Relaxed structures from a DFT study of Al(EtCp)Cl adsorbed on Al-terminated NiAl(100)

They can include metastable forms and reference structures, such as a clean host or a free molecule. Learned potentials proposed many of the starting structures, and made any amorphous part.

A slab (Al49C7ClH9Ni36), relaxed in rev-vdW-DF2 with the first 48 atoms held:
102
Lattice="10.3862 0 0 -3.9947 9.5872 0 0 0 27.5" pbc="T T F"
Al 1.997 0.4 6
Al 5.992 1.198 6
Al -0.399 1.997 6
Al 3.595 2.796 6
Al 7.59 3.595 6
Al 1.198 4.394 6
Al 5.193 5.193 6
Al -1.198 5.992 6
Al 2.796 6.791 6
Al 6.791 7.59 6
Al 0.399 8.389 6
Al 4.394 9.188 6
Ni 0 0 7.44
Ni 3.995 0.799 7.44
Ni 7.989 1.598 7.44
Ni 1.598 2.397 7.44
Ni 5.593 3.196 7.44
Ni -0.799 3.995 7.44
Ni 3.196 4.794 7.44
Ni 7.19 5.593 7.44
Ni 0.799 6.392 7.44
Ni 4.794 7.19 7.44
Ni -1.598 7.989 7.44
Ni 2.397 8.788 7.44
Al 1.997 0.4 8.881
Al 5.992 1.198 8.881
Al -0.399 1.997 8.881
Al 3.595 2.796 8.881
Al 7.59 3.595 8.881
Al 1.198 4.394 8.881
Al 5.193 5.193 8.881
Al -1.198 5.992 8.881
Al 2.796 6.791 8.881
Al 6.791 7.59 8.881
Al 0.399 8.389 8.881
Al 4.394 9.188 8.881
Ni 0 0 10.321
Ni 3.995 0.799 10.321
Ni 7.989 1.598 10.321
Ni 1.598 2.397 10.321
Ni 5.593 3.196 10.321
Ni -0.799 3.995 10.321
Ni 3.196 4.794 10.321
Ni 7.19 5.593 10.321
Ni 0.799 6.392 10.321
Ni 4.794 7.19 10.321
Ni -1.598 7.989 10.321
Ni 2.397 8.788 10.321
Al -0.415 1.99 11.741
Al 1.223 4.41 11.733
Al 1.997 0.391 11.764
Al 5.979 1.19 11.772
Al 3.609 2.792 11.759
Al 7.59 3.609 11.762
Al 5.204 5.186 11.772
Al -1.208 6.014 11.768
Al 2.809 6.798 11.793
Al 6.786 7.592 11.8
Al 0.386 8.382 11.758
Al 4.393 9.166 11.777
Ni 1.582 2.418 13.13
Ni 7.957 1.577 13.206
Ni -0.729 4.034 13.155
Ni 3.22 4.811 13.242
Ni 0.81 6.363 13.235
Ni 2.4 8.805 13.223
Ni 6.353 9.581 13.246
Ni 3.989 0.776 13.29
Ni 5.612 3.129 13.288
Ni 7.162 5.632 13.291
Ni 4.823 7.157 13.28
Ni -1.627 8.004 13.287
Al -0.388 2.048 14.532
Al 7.675 3.59 14.531
Al 0.41 8.343 14.54
Al 1.944 0.45 14.592
Al 3.534 2.778 14.559
Al 1.232 4.384 14.609
Al 5.208 5.074 14.628
Al -1.202 5.976 14.606
Al 2.784 6.806 14.697
Al 4.37 9.269 14.682
Al 5.977 1.182 14.769
Al 6.807 7.635 14.796
Al 4.789 7.244 16.507
C 8.021 0.137 16.69
C 6.598 0.783 16.704
H 8.816 0.874 16.902
H -0.251 9.432 16.855
Cl 5.228 4.931 16.975
H 6.612 1.784 17.186
C 1.796 9.411 17.533
H 4.222 2.171 17.634
C 4.01 8.59 17.753
C 0.331 9.579 17.797
C 2.574 8.45 18.09
C 3.955 1.373 18.345
H 2.874 1.444 18.534
H -0.012 8.787 18.482
H 4.652 8.766 18.634
H 2.191 7.677 18.761
H 4.488 1.576 19.287

A slab (Al49C7ClH9Ni36), relaxed in rev-vdW-DF2 with the first 48 atoms held:
102
Lattice="10.3862 0 0 -3.9947 9.5872 0 0 0 27.5" pbc="T T F"
Al 1.997 0.4 6
Al 5.992 1.198 6
Al -0.399 1.997 6
Al 3.595 2.796 6
Al 7.59 3.595 6
Al 1.198 4.394 6
Al 5.193 5.193 6
Al -1.198 5.992 6
Al 2.796 6.791 6
Al 6.791 7.59 6
Al 0.399 8.389 6
Al 4.394 9.188 6
Ni 0 0 7.44
Ni 3.995 0.799 7.44
Ni 7.989 1.598 7.44
Ni 1.598 2.397 7.44
Ni 5.593 3.196 7.44
Ni -0.799 3.995 7.44
Ni 3.196 4.794 7.44
Ni 7.19 5.593 7.44
Ni 0.799 6.392 7.44
Ni 4.794 7.19 7.44
Ni -1.598 7.989 7.44
Ni 2.397 8.788 7.44
Al 1.997 0.4 8.881
Al 5.992 1.198 8.881
Al -0.399 1.997 8.881
Al 3.595 2.796 8.881
Al 7.59 3.595 8.881
Al 1.198 4.394 8.881
Al 5.193 5.193 8.881
Al -1.198 5.992 8.881
Al 2.796 6.791 8.881
Al 6.791 7.59 8.881
Al 0.399 8.389 8.881
Al 4.394 9.188 8.881
Ni 0 0 10.321
Ni 3.995 0.799 10.321
Ni 7.989 1.598 10.321
Ni 1.598 2.397 10.321
Ni 5.593 3.196 10.321
Ni -0.799 3.995 10.321
Ni 3.196 4.794 10.321
Ni 7.19 5.593 10.321
Ni 0.799 6.392 10.321
Ni 4.794 7.19 10.321
Ni -1.598 7.989 10.321
Ni 2.397 8.788 10.321
Al 5.986 1.229 11.749
Al 2.777 6.785 11.743
Al 4.388 9.171 11.726
Al 2.001 0.391 11.769
Al -0.381 2.022 11.755
Al 3.599 2.789 11.756
Al 7.598 3.61 11.789
Al 1.182 4.409 11.791
Al 5.213 5.191 11.758
Al -1.221 5.98 11.793
Al 6.822 7.569 11.767
Al 0.38 8.379 11.788
Ni 8.029 1.564 13.14
Ni 2.377 8.829 13.129
Ni 6.349 9.576 13.133
Ni 1.628 2.425 13.24
Ni 3.215 4.764 13.164
Ni 4.826 7.183 13.186
Ni 3.996 0.826 13.252
Ni 5.569 3.228 13.272
Ni -0.762 4.004 13.347
Ni 0.712 6.383 13.317
Ni -1.563 7.969 13.324
Ni 7.137 5.568 13.382
Al 2.817 6.84 14.451
Al 1.928 0.404 14.576
Al 6.062 1.203 14.582
Al -0.388 1.949 14.583
Al 7.594 3.5 14.603
Al 6.758 7.65 14.588
Al 4.366 9.173 14.585
Al 3.608 2.753 14.683
Al 1.297 4.387 14.731
Al 5.092 5.219 14.674
Al -1.261 5.967 14.683
Al 0.435 8.531 14.72
C 3.364 3.455 16.569
Al 1.109 6.892 16.554
C 1.976 4.175 16.692
C 4.351 4.556 16.887
Cl -1.002 5.89 17.031
H 5.411 4.34 17.073
H 1.235 3.54 17.202
H 3.478 2.637 17.309
H 6.438 6.525 17.405
H 4.203 7.693 17.411
C 2.265 5.477 17.494
C 3.728 5.639 17.49
C 4.391 6.831 18.091
C 5.89 6.705 18.344
H 1.891 5.489 18.539
H 6.292 7.631 18.779
H 6.118 5.874 19.028
H 3.854 7.091 19.022

A slab (Al49C7ClH9Ni36), relaxed in rev-vdW-DF2 with the first 48 atoms held:
102
Lattice="10.3862 0 0 -3.9947 9.5872 0 0 0 27.5" pbc="T T F"
Al 1.997 0.4 6
Al 5.992 1.198 6
Al -0.399 1.997 6
Al 3.595 2.796 6
Al 7.59 3.595 6
Al 1.198 4.394 6
Al 5.193 5.193 6
Al -1.198 5.992 6
Al 2.796 6.791 6
Al 6.791 7.59 6
Al 0.399 8.389 6
Al 4.394 9.188 6
Ni 0 0 7.44
Ni 3.995 0.799 7.44
Ni 7.989 1.598 7.44
Ni 1.598 2.397 7.44
Ni 5.593 3.196 7.44
Ni -0.799 3.995 7.44
Ni 3.196 4.794 7.44
Ni 7.19 5.593 7.44
Ni 0.799 6.392 7.44
Ni 4.794 7.19 7.44
Ni -1.598 7.989 7.44
Ni 2.397 8.788 7.44
Al 1.997 0.4 8.881
Al 5.992 1.198 8.881
Al -0.399 1.997 8.881
Al 3.595 2.796 8.881
Al 7.59 3.595 8.881
Al 1.198 4.394 8.881
Al 5.193 5.193 8.881
Al -1.198 5.992 8.881
Al 2.796 6.791 8.881
Al 6.791 7.59 8.881
Al 0.399 8.389 8.881
Al 4.394 9.188 8.881
Ni 0 0 10.321
Ni 3.995 0.799 10.321
Ni 7.989 1.598 10.321
Ni 1.598 2.397 10.321
Ni 5.593 3.196 10.321
Ni -0.799 3.995 10.321
Ni 3.196 4.794 10.321
Ni 7.19 5.593 10.321
Ni 0.799 6.392 10.321
Ni 4.794 7.19 10.321
Ni -1.598 7.989 10.321
Ni 2.397 8.788 10.321
Al 2.002 0.436 11.785
Al 5.982 1.202 11.756
Al -0.353 2.009 11.751
Al 3.596 2.79 11.794
Al 7.581 3.604 11.755
Al 1.225 4.378 11.773
Al 5.199 5.197 11.797
Al -1.246 5.992 11.76
Al 2.823 6.772 11.775
Al 6.759 7.573 11.782
Al 0.382 8.433 11.761
Al 4.401 9.14 11.753
Ni 0.766 6.414 13.012
Ni 8.054 1.558 13.098
Ni 10.36 0.022 13.194
Ni -0.78 4.007 13.162
Ni -1.621 8.007 13.165
Ni 2.39 8.763 13.169
Ni 5.596 3.196 13.251
Ni 3.219 4.777 13.292
Ni 4.005 0.824 13.354
Ni 1.639 2.477 13.383
Ni 7.17 5.574 13.354
Ni 4.734 7.117 13.401
Al 6.099 1.17 14.546
Al 7.659 3.51 14.549
Al 1.96 0.381 14.608
Al -0.408 2.018 14.597
Al 6.799 7.638 14.585
Al 4.372 9.193 14.591
Al 3.627 2.815 14.731
Al 1.136 4.509 14.689
Al 5.193 5.152 14.748
Al -1.183 6.011 14.651
Al 2.659 6.796 14.692
Al 0.382 8.368 14.659
Al 0.655 6.479 16.471
C 4.283 3.196 16.776
C 5.128 4.427 16.817
H 4.763 2.21 16.853
H 6.219 4.327 16.893
H 4.627 7.436 17.225
H 6.998 6.569 17.36
C 3.136 3.489 17.572
C 4.44 5.365 17.656
H 2.313 2.796 17.754
C 4.917 6.729 18.034
C 3.216 4.796 18.056
C 6.426 6.831 18.267
H 6.71 7.855 18.545
Cl 0.276 6.698 18.594
H 2.466 5.295 18.666
H 4.36 7.064 18.923
H 6.756 6.154 19.069

A slab (Al49C7ClH9Ni36), relaxed in rev-vdW-DF2 with the first 48 atoms held:
102
Lattice="10.3862 0 0 -3.9947 9.5872 0 0 0 27.5" pbc="T T F"
Al 1.997 0.4 6
Al 5.992 1.198 6
Al -0.399 1.997 6
Al 3.595 2.796 6
Al 7.59 3.595 6
Al 1.198 4.394 6
Al 5.193 5.193 6
Al -1.198 5.992 6
Al 2.796 6.791 6
Al 6.791 7.59 6
Al 0.399 8.389 6
Al 4.394 9.188 6
Ni 0 0 7.44
Ni 3.995 0.799 7.44
Ni 7.989 1.598 7.44
Ni 1.598 2.397 7.44
Ni 5.593 3.196 7.44
Ni -0.799 3.995 7.44
Ni 3.196 4.794 7.44
Ni 7.19 5.593 7.44
Ni 0.799 6.392 7.44
Ni 4.794 7.19 7.44
Ni -1.598 7.989 7.44
Ni 2.397 8.788 7.44
Al 1.997 0.4 8.881
Al 5.992 1.198 8.881
Al -0.399 1.997 8.881
Al 3.595 2.796 8.881
Al 7.59 3.595 8.881
Al 1.198 4.394 8.881
Al 5.193 5.193 8.881
Al -1.198 5.992 8.881
Al 2.796 6.791 8.881
Al 6.791 7.59 8.881
Al 0.399 8.389 8.881
Al 4.394 9.188 8.881
Ni 0 0 10.321
Ni 3.995 0.799 10.321
Ni 7.989 1.598 10.321
Ni 1.598 2.397 10.321
Ni 5.593 3.196 10.321
Ni -0.799 3.995 10.321
Ni 3.196 4.794 10.321
Ni 7.19 5.593 10.321
Ni 0.799 6.392 10.321
Ni 4.794 7.19 10.321
Ni -1.598 7.989 10.321
Ni 2.397 8.788 10.321
Al 5.986 1.23 11.749
Al 2.777 6.785 11.742
Al 4.388 9.171 11.726
Al 2.001 0.391 11.769
Al -0.38 2.022 11.756
Al 3.6 2.789 11.756
Al 7.599 3.61 11.788
Al 1.182 4.41 11.792
Al 5.212 5.191 11.758
Al -1.22 5.979 11.793
Al 6.821 7.568 11.769
Al 0.379 8.378 11.788
Ni 8.029 1.565 13.137
Ni 2.375 8.831 13.129
Ni 6.351 9.574 13.136
Ni 1.629 2.425 13.241
Ni 3.217 4.764 13.165
Ni 4.827 7.183 13.188
Ni 3.996 0.828 13.25
Ni 5.569 3.231 13.273
Ni -0.762 4.005 13.348
Ni 0.709 6.384 13.325
Ni -1.568 7.967 13.322
Ni 7.138 5.567 13.379
Al 2.817 6.841 14.446
Al 1.928 0.402 14.576
Al 6.062 1.205 14.581
Al -0.387 1.949 14.582
Al 7.595 3.499 14.601
Al 6.756 7.645 14.599
Al 4.364 9.176 14.581
Al 3.609 2.752 14.683
Al 1.298 4.387 14.732
Al 5.094 5.22 14.68
Al -1.265 5.966 14.687
Al 0.431 8.536 14.718
Al 1.101 6.895 16.546
C 3.372 3.459 16.567
C 1.984 4.18 16.693
C 4.357 4.565 16.872
Cl -1.014 5.899 17.035
H 5.417 4.358 17.077
H 1.245 3.547 17.209
H 3.488 2.647 17.313
H 4.357 7.659 17.288
C 2.274 5.486 17.487
C 3.735 5.65 17.476
C 4.44 6.839 18.037
H 5.518 6.625 18.124
H 1.89 5.51 18.526
H 2.826 7.654 19.269
C 3.877 7.343 19.369
H 4.448 8.214 19.717
H 3.929 6.566 20.146

A slab (Al49C7ClH9Ni36), relaxed in rev-vdW-DF2 with the first 48 atoms held:
102
Lattice="10.3862 0 0 -3.9947 9.5872 0 0 0 27.5" pbc="T T F"
Al 1.997 0.4 6
Al 5.992 1.198 6
Al -0.399 1.997 6
Al 3.595 2.796 6
Al 7.59 3.595 6
Al 1.198 4.394 6
Al 5.193 5.193 6
Al -1.198 5.992 6
Al 2.796 6.791 6
Al 6.791 7.59 6
Al 0.399 8.389 6
Al 4.394 9.188 6
Ni 0 0 7.44
Ni 3.995 0.799 7.44
Ni 7.989 1.598 7.44
Ni 1.598 2.397 7.44
Ni 5.593 3.196 7.44
Ni -0.799 3.995 7.44
Ni 3.196 4.794 7.44
Ni 7.19 5.593 7.44
Ni 0.799 6.392 7.44
Ni 4.794 7.19 7.44
Ni -1.598 7.989 7.44
Ni 2.397 8.788 7.44
Al 1.997 0.4 8.881
Al 5.992 1.198 8.881
Al -0.399 1.997 8.881
Al 3.595 2.796 8.881
Al 7.59 3.595 8.881
Al 1.198 4.394 8.881
Al 5.193 5.193 8.881
Al -1.198 5.992 8.881
Al 2.796 6.791 8.881
Al 6.791 7.59 8.881
Al 0.399 8.389 8.881
Al 4.394 9.188 8.881
Ni 0 0 10.321
Ni 3.995 0.799 10.321
Ni 7.989 1.598 10.321
Ni 1.598 2.397 10.321
Ni 5.593 3.196 10.321
Ni -0.799 3.995 10.321
Ni 3.196 4.794 10.321
Ni 7.19 5.593 10.321
Ni 0.799 6.392 10.321
Ni 4.794 7.19 10.321
Ni -1.598 7.989 10.321
Ni 2.397 8.788 10.321
Al 3.576 2.79 11.743
Al 5.187 5.177 11.726
Al 2.79 6.822 11.749
Al 1.981 0.414 11.791
Al 6.011 1.196 11.758
Al -0.422 1.985 11.793
Al 7.62 3.574 11.767
Al 1.179 4.384 11.788
Al -1.195 5.984 11.769
Al 6.809 7.615 11.755
Al 0.404 8.381 11.756
Al 4.402 9.203 11.789
Ni 3.176 4.834 13.13
Ni 7.148 5.582 13.133
Ni 4.834 7.157 13.14
Ni 4.014 0.77 13.164
Ni 5.625 3.188 13.185
Ni -1.567 8.018 13.241
Ni 0.037 0.01 13.347
Ni 1.51 2.388 13.317
Ni -0.764 3.975 13.323
Ni 0.8 6.419 13.253
Ni 2.374 8.821 13.272
Ni 7.936 1.573 13.381
Al 3.616 2.846 14.45
Al 7.556 3.655 14.587
Al 5.165 5.179 14.585
Al -1.267 5.996 14.577
Al 2.866 6.796 14.582
Al 6.803 7.542 14.583
Al 4.399 9.092 14.603
Al 2.097 0.393 14.731
Al 5.891 1.225 14.673
Al -0.463 1.973 14.683
Al 1.235 4.536 14.72
Al 0.413 8.346 14.684
Al 1.906 2.896 16.555
C 0.17 9.051 16.569
C 2.776 0.181 16.692
C 5.151 0.567 16.885
Cl -0.207 1.899 17.03
H 6.211 0.353 17.072
H -1.958 9.131 17.202
H 0.285 8.234 17.31
H 7.237 2.542 17.411
H 4.999 3.701 17.404
C 3.063 1.482 17.496
C 4.526 1.647 17.49
C 5.186 2.842 18.089
C 6.683 2.719 18.348
H 2.691 1.492 18.542
H 7.081 3.644 18.787
H 6.909 1.887 19.032
H 4.645 3.106 19.016

A slab (Al49C7ClH9Ni36), relaxed in rev-vdW-DF2 with the first 48 atoms held:
102
Lattice="10.3862 0 0 -3.9947 9.5872 0 0 0 27.5" pbc="T T F"
Al 1.997 0.4 6
Al 5.992 1.198 6
Al -0.399 1.997 6
Al 3.595 2.796 6
Al 7.59 3.595 6
Al 1.198 4.394 6
Al 5.193 5.193 6
Al -1.198 5.992 6
Al 2.796 6.791 6
Al 6.791 7.59 6
Al 0.399 8.389 6
Al 4.394 9.188 6
Ni 0 0 7.44
Ni 3.995 0.799 7.44
Ni 7.989 1.598 7.44
Ni 1.598 2.397 7.44
Ni 5.593 3.196 7.44
Ni -0.799 3.995 7.44
Ni 3.196 4.794 7.44
Ni 7.19 5.593 7.44
Ni 0.799 6.392 7.44
Ni 4.794 7.19 7.44
Ni -1.598 7.989 7.44
Ni 2.397 8.788 7.44
Al 1.997 0.4 8.881
Al 5.992 1.198 8.881
Al -0.399 1.997 8.881
Al 3.595 2.796 8.881
Al 7.59 3.595 8.881
Al 1.198 4.394 8.881
Al 5.193 5.193 8.881
Al -1.198 5.992 8.881
Al 2.796 6.791 8.881
Al 6.791 7.59 8.881
Al 0.399 8.389 8.881
Al 4.394 9.188 8.881
Ni 0 0 10.321
Ni 3.995 0.799 10.321
Ni 7.989 1.598 10.321
Ni 1.598 2.397 10.321
Ni 5.593 3.196 10.321
Ni -0.799 3.995 10.321
Ni 3.196 4.794 10.321
Ni 7.19 5.593 10.321
Ni 0.799 6.392 10.321
Ni 4.794 7.19 10.321
Ni -1.598 7.989 10.321
Ni 2.397 8.788 10.321
Al 6.008 1.216 11.73
Al 0.381 8.359 11.741
Al 4.406 9.184 11.746
Al 1.998 0.396 11.76
Al -0.387 1.995 11.755
Al 3.595 2.8 11.76
Al 7.579 3.621 11.77
Al 1.207 4.396 11.761
Al 5.19 5.198 11.805
Al -1.221 6 11.783
Al 2.795 6.774 11.755
Al 6.79 7.591 11.774
Ni 4.045 0.769 13.128
Ni -0.791 3.994 13.12
Ni 2.372 8.79 13.113
Ni 8.02 1.627 13.181
Ni 1.582 2.43 13.241
Ni 5.607 3.201 13.233
Ni 0.778 6.341 13.242
Ni 0.003 0.035 13.262
Ni 3.152 4.777 13.281
Ni 4.789 7.198 13.26
Ni -1.602 7.967 13.294
Ni 7.171 5.612 13.359
Al 2.07 0.433 14.55
Al 6 1.173 14.545
Al 4.322 9.222 14.536
Al 3.617 2.732 14.576
Al 2.767 6.838 14.56
Al 6.768 7.679 14.612
Al 0.424 8.387 14.566
Al -0.385 1.984 14.69
Al 7.611 3.535 14.653
Al 1.174 4.378 14.746
Al 5.09 5.151 14.714
Al -1.18 5.961 14.711
C -0.646 2.907 16.476
C 8.255 3.352 16.601
C 0.213 4.223 16.563
C -0.86 5.37 16.644
Al 6.616 5.531 16.71
Cl 6.741 7.854 16.979
H 7.636 2.598 17.115
H 2.799 5.409 17.144
H -0.486 6.243 17.206
H -0.373 2.24 17.316
C 8.303 4.71 17.317
H 1.713 3.24 17.768
C 1.122 4.176 17.802
C 2.073 5.357 17.976
H 1.536 6.318 18.01
H 8.448 4.602 18.411
H 0.48 4.091 18.703
H 2.654 5.268 18.907
